DFT results

According to rev-vdW-DF2, CH₂ on Ru(0001) with 2.9 TMM nm⁻² preadsorbed (1.02 nm² cell, tmm: trimethylenemethane) has a shortest interfacial C–Ru bond, adsorbate C to surface Ru of 2.02 Å, a shortest interfacial H–Ru bond, adsorbate H to surface Ru of 1.81 Å and a d_max(C-H) within the adsorbate of 1.20 Å.